DFT-r2SCAN run on Hf2 Rh1 Ti1 (P4/mmm) finished: lightness in the CIE L*a*b* color space = 80, CIE 1976 a* coordinate = 0.00, CIE b* = 10, CIELAB chroma = 10
DFT-r2SCAN run on Hf2ZnGe (P21/m) finished: lightness in the CIE L*a*b* color space = 72, CIE 1976 a* coordinate = -2, CIE b* = 4, CIELAB chroma = 4
DFT-r2SCAN run on Co5 V3 (Cmmm) finished: lightness in the CIE L*a*b* color space = 79, CIE 1976 a* coordinate = 1, CIE b* = -1, CIELAB chroma = 1
DFT-r2SCAN run on FeRh4ZnGa2 (P4/mmm) finished: lightness in the CIE L*a*b* color space = 79, CIE 1976 a* coordinate = 0.00, CIE b* = 1, CIELAB chroma = 1
DFT-r2SCAN run on C1 Mg2 Zr2 (R-3m) finished: lightness in the CIE L*a*b* color space = 86, CIE 1976 a* coordinate = 3, CIE b* = 10, CIELAB chroma = 10
DFT-r2SCAN run on Ca2 Sr2 Zn3 (R-3m) finished: lightness in the CIE L*a*b* color space = 80, CIE 1976 a* coordinate = 1, CIE b* = 2, CIELAB chroma = 3
DFT-r2SCAN run on Pt1 Sc1 Y1 Zn1 (F-43m) finished: lightness in the CIE L*a*b* color space = 69, CIE 1976 a* coordinate = 11, CIE b* = 21, CIELAB chroma = 24
DFT-r2SCAN run on Bi1 Ti6 Zn1 (P-6m2) finished: lightness in the CIE L*a*b* color space = 78, CIE 1976 a* coordinate = -1, CIE b* = 6, CIELAB chroma = 6
DFT-r2SCAN run on Ag1 Al6 Pd5 (P2/m) finished: lightness in the CIE L*a*b* color space = 66, CIE 1976 a* coordinate = 42, CIE b* = -5, CIELAB chroma = 43
DFT-r2SCAN run on Au4 Zn3 (R-3) finished: lightness in the CIE L*a*b* color space = 85, CIE 1976 a* coordinate = 8, CIE b* = 4, CIELAB chroma = 8
DFT-r2SCAN run on Y3Pd5 (P-62m) finished: lightness in the CIE L*a*b* color space = 75, CIE 1976 a* coordinate = 1, CIE b* = 0.00, CIELAB chroma = 1
DFT-r2SCAN run on ordered BaIn1.5Ga0.5 (Cm) finished: lightness in the CIE L*a*b* color space = 82, CIE 1976 a* coordinate = 1, CIE b* = -2, CIELAB chroma = 2
DFT-r2SCAN run on Al4 Ga7 Zn1 (P-1) finished: lightness in the CIE L*a*b* color space = 97, CIE 1976 a* coordinate = 0.00, CIE b* = 0.00, CIELAB chroma = 0.00
DFT-r2SCAN run on quaternary Heusler VCoRuSi finished: lightness in the CIE L*a*b* color space = 79, CIE 1976 a* coordinate = -2, CIE b* = -7, CIELAB chroma = 7
DFT-r2SCAN run on Fe3 Ru1 Sc2 (P63/mmc) finished: lightness in the CIE L*a*b* color space = 78, CIE 1976 a* coordinate = 2, CIE b* = 3, CIELAB chroma = 3
DFT-r2SCAN run on P1 Pd1 Sr1 (P-6m2) finished: lightness in the CIE L*a*b* color space = 73, CIE 1976 a* coordinate = 0.00, CIE b* = 1, CIELAB chroma = 1